Compound & Symmetry & System & Theory & Remark & ΔEf [eV] \\
\hline
HfSnGe2O8 & C2 & neutral H interstitial, 24-atom cell, from the pure elements & DFT (PBEsol) & doubtful: it relaxed to a cell whose proportions differ from the given one's by over 8% & 1.52 \\